Crystal, Space group, Case, Theory, Remark, Result, lab value
RbMg4Bi3, P4/mmm, -, DFT (LDA), -, mh* (harmonic average over directions) 0.114 m0, -
GaAl2Sb3, P3m1, -, DFT (PBEsol), -, mh* (harmonic average over directions) 0.105 m0, -
LiCu7O4, C2/m, -, DFT (PBEsol), doubtful, mh* (harmonic average over directions) 0.412 m0, -
C6H6In2F2Se4, P-1, at 1 GPa, HSE06+D3, doubtful, mh* (harmonic average over directions) 2.563 m0, -
Sn4Se3Te, -, "freestanding sheet, on the lattice of Ge4Se3Te", DFT (PBEsol), doubtful: the gap is so narrow that the bands may be inverted, mh* (harmonic average over directions) 0.104 m0, -
Ba2AgLiTe2F2, P-4m2, -, HLE16, -, mh* (harmonic average over directions) 0.849 m0, -
SrS3, Aea2, -, GLLB-SC, -, mh* (harmonic average over directions) 0.871 m0, -
Rb2SrCdAs2, P-4m2, -, WC, -, mh* (harmonic average over directions) 0.868 m0, -
In2AlPAs2, P3m1, -, optB88-vdW, -, mh* (harmonic average over directions) 0.111 m0, -
TeAsI, P21/m, "+2.4% biaxial strain in the (100) plane, other dimensions held", HLE16, -, mh* (harmonic average over directions) 2.535 m0, -
In2TaNbO8, P2, -, WC, -, mh* (harmonic average over directions) 1.971 m0, -
LaMnSbO6, P312, at 9 GPa, DFT (PBEsol), doubtful, mh* (harmonic average over directions) 3.294 m0, -
SrSiF, R-3m, -, DFT (r2SCAN), -, mh* (harmonic average over directions) 1.060 m0; Voigt–Reuss–Hill shear modulus 41.79 GPa; Young's modulus (Voigt–Reuss–Hill average) 103.4 GPa; isotropic Poisson ratio (VRH) 0.237; aggregate compressional wave velocity VP 5.716 km/s, -
Sn2Si5C, I-4, -, DFT (PBEsol), doubtful: the gap is so narrow that the bands may be inverted, mh* (harmonic average over directions) 0.274 m0, -
Sc2YAlN4, Cm, -, DFT (PBEsol), doubtful: it relaxed to a cell whose proportions differ from the given one's by over 8%, mh* (harmonic average over directions) 0.656 m0; relative energy vs. P4mm ordering -34.58 meV/atom, -
SiC, I-4, -, MS2, -, mh* (harmonic average over directions) 0.607 m0, SiC (phase not stated): hole mass 1 m_e